Computed values

Q: What does optB88-vdW//rev-vdW-DF2 give for the reaction Al(CH3)3* → Al(CH3)2* + CH3* on Al-terminated θ-CuAl2(001) precovered with 4.1 CH3 per nm² (1.46 nm² cell) (remark: the same calculation in rev-vdW-DF2 missed its lab check on clean surfaces' barriers; the saddle has no imaginary mode on a rigid slab; the surface itself rearranges)?
A: The energy of the transition state relative to the gas-phase reactant is -0.69 eV and the energy of the transition state less that on the clean surface, both relative to the gas is 0.11 eV.

Q: What does DFT-r2SCAN give for a Ga atom (with a share of the trapped electrons; neighbours O at 1.81 and 1.87 Å; nearest metal In at 2.80 Å; 2.3 Å from the defect) at an O vacancy holding one H (charge -1; as H on metal; the missing O was bonded to 1 In, 1 Ga and 2 Zn; nearest metals Zn at 2.0 Å, In at 2.1 Å, Zn at 2.3 Å, Ga at 2.4 Å and Zn at 2.9 Å) in In-Ga-Zn oxide (amorphous, 5:1:6 metal atomic ratio) (remark: not checked against measurements; a learned potential made the glass; it may ionize in a larger cell; metals trap two of the electrons, and in HSE06 such forms are almost never as stable as charge +1; without the cell's charged background, about 0.2 eV higher per unit of positive charge; with the core hole its sign may differ)?
A: The initial-state Ga 1s binding-energy shift (relative to its element's mean in the defect-free film) is 0.48 eV and the initial-state Ga 1s binding-energy shift (relative to the same atom without the defect) is 0.68 eV.